First-principles data

monoclinic ClHg2P3 (C2/c) (T/K = 600) was studied in DFT (r2SCAN), where its lattice thermal conductivity equals 0.73 W/(m K), its isotopically pure lattice thermal conductivity equals 0.73 W/(m K), its lattice thermal conductivity in 100 nm grains equals 0.64 W/(m K), its lattice thermal diffusivity equals 0.40 mm²/s, its isochoric heat capacity equals 1.81 MJ/(m³ K) and its heat capacity weighted anharmonic linewidth percent of frequency equals 7.1.
Within r2SCAN+rVV10 and r2SCAN, orthorhombic barium orthothiosilicate (Ba2SiS4) (Pnma) is found to have a strongest Raman line of 422 cm-1, a strongest Raman line percent of area of 30, a strongest Raman line efficiency of 350 ×10⁻⁹ per cm per sr, a total Raman efficiency of 1100 ×10⁻⁹ per cm per sr and a mean electronic permittivity of 4.77.
tetragonal BeLi2S4Si (I-4) was studied in DFT (r2SCAN) (remark: without LO-TO splitting), where its highest zone-center phonon frequency equals 542 cm⁻¹.
kotulskite (PdTe) (P63/mmc) was studied in DFT (r2SCAN), where its highest phonon energy equals 22 meV.
Within r2SCAN+rVV10, AgCu2NbSe4 (P-42m) (at 300 K) is found to have a median free path (heat carriers) of 110 nm, a median speed (heat carriers) of 1.6 km/s and a median lifetime (heat carriers) of 62 ps.
Within DFT (r2SCAN), monoclinic AlGaIn2S6 (C2/c) is found to have a strongest infrared line of 179 cm-1, a strongest infrared line's intensity of 704 km/mol, a total infrared intensity of 4125 km/mol and a highest polar longitudinal frequency of 500 cm-1.
hexagonal Hf6NiSb2 (P-62m) was studied in DFT (r2SCAN), where its superconducting temperature at other mu star (0.10) equals 0.28 K and its superconducting temperature at other mu star (0.16) equals 0.00 K.
BiPdTeO6 (P-31c) was studied in DFT (r2SCAN), where its nearest neighbours (Te–O) equals 1.94 Å, its nearest neighbours (Pd–O) equals 2.09 Å and its nearest neighbours (Bi–O) equals 2.37 Å.